Crystal	Space group	Case	Functional	Remark	Defect formation energy [eV]
Al6P2AsSb3	P3m1, #156	V_P⁰ (site 2 of 2), 48-atom cell, chemical potentials of the pure elements	MACE-MPA-0 (machine-learned potential)	-	2.91
BaAuZn2Ge	I4mm	neutral Zn vacancy, 25-atom cell, from the pure elements	HSE06	doubtful: it includes the strain energy of another functional's geometry	0.87
Zr4CoAg	P4/mmm, #123	Co_i⁰, 24-atom cell, chemical potentials of the pure elements	MACE-MPA-0 (machine-learned potential)	-	0.77
Cs2AgPbCl6	I4/m, #87	Ag_Cl⁰, 40-atom cell, chemical potentials of the pure elements	PET-MAD-S 1.6 (machine-learned potential)	-	0.98
YSc6GaN8	Pmm2, #25	Y_Sc⁰ (site 5 of 6), 32-atom cell, chemical potentials of the pure elements	r2SCAN	doubtful: the cells may differ in a second way, such as a distortion that only some of them made, so their differences needn't come from the stated change	1.06
CsTlO2	R-3m, #166	V_Tl⁰, 28-atom cell, chemical potentials of the pure elements	PBEsol	-	5.76
Hf3GaN2	P6_3/mmc, #194	B_i⁰, 48-atom cell, chemical potentials of the pure elements	r2SCAN	-	0.35
In3BN4	P-43m, #215	H_i⁰, 64-atom cell, chemical potentials of the pure elements	r2SCAN+SOC	doubtful: it includes the strain energy of another functional's geometry	-0.53
Ir3Ni	P4/mmm, #123	Ni_Ir⁰ (next to 12 Ir), 32-atom simulation cell, Ir-rich chemical potentials	vdW-DF-C09	doubtful: it includes the strain energy of another functional's geometry	0.16
Sn2Si6C5Ge3	Pm	neutral Ge vacancy (site 3 of 3), 32-atom cell, from the pure elements	r2SCAN	-	1.01
Ca2AsH	Cmcm, #63	V_H⁰, 32-atom cell, chemical potentials of the pure elements	PBEsol	-	1.29
Ba2CN2I2	C2/m, #12	V_Ba⁰, 28-atom cell, chemical potentials of the pure elements	HSE06	doubtful: it includes the strain energy of another functional's geometry	7.41
Y7CoI12	R-3, #148	V_Y⁰ (6-fold site), 40-atom cell, chemical potentials of the pure elements	r2SCAN	-	1.35
Ti8CO4	P-4m2, #115	V_Ti⁰ (next to 4 O), 26-atom cell, chemical potentials of the pure elements	MS-PBEl	doubtful: it includes the strain energy of another functional's geometry	1.06
Na2CdSnBr6	R3, #146	Br_Na⁰ (site 1 of 2), 30-atom cell, chemical potentials of the pure elements	LDA	doubtful: it includes the strain energy of another functional's geometry	3.25
CsLiCdO2	C2/m	neutral Cd vacancy, 30-atom cell, from the pure elements	vdW-DF-cx	doubtful: it includes the strain energy of another functional's geometry	4.04